First-principles data

DD-PBE0 on HSE06 geometries gives a substitutional chlorine impurity at the nitrogen site in wurtzite AlN (Q = +1, S = 1/2, point group ~Cs) a total spin-up minus spin-down population of the Al atoms of 0.64 electrons, a total spin-up minus spin-down population of the Cl atoms of 0.00 electrons and a total spin-up minus spin-down population of the N atoms of 0.35 electrons. r2SCAN on HSE06 geometries predicts that interstitial hydrogen neighboring a substitutional fluorine impurity at the oxygen site in alpha-Al2O3 (+1 charge state, S = 1/2, symmetry close to C1) (remark: this charge is never the stable one) has a total spin-up minus spin-down population of the Al atoms of 0.01 electrons, a total spin-up minus spin-down population of the F atoms of 0.03 electrons, a total spin-up minus spin-down population of the H atoms of 0.66 electrons and a total spin-up minus spin-down population of the O atoms of 0.30 electrons.